## Si-terminated hexagonal MoSi2(10-11) with one Mo atom 1.2 Å below the surface replaced by Mg, Mg does not stay on-site when relaxed
rev-vdW-DF2 results
remark: this method missed its lab check on pure metals
Mg-for-Mo substitution energy vs. solid magnesium and molybdenum: 1.13 eV
seg. energy (ref. like site at depth 4.6 Å, negative favors this site): -1.43 eV

## Rh substituting for one Si atom 5.1 Å below the Si-terminated (021) surface of TiSi2 in the C49 structure, lattice constants in the order a < c < b
RPBE on rescaled rev-vdW-DF2 geometries results
remark: the same calculation in rev-vdW-DF2 missed its lab check on pure metals; the real surface would probably be partly covered by its own adatoms
Rh-for-Si substitution energy vs. solid rhodium and silicon: -0.04 eV

## TiN(100) with P in place of one Ti atom 4.2 Å below the surface
RPBE on rescaled rev-vdW-DF2 geometries results
remark: the same calculation in rev-vdW-DF2 missed its lab check on pure metals
formation energy of substitutional P at the Ti site relative to PH3(g) − 3/2 H2(g) and Ti(s): 5.84 eV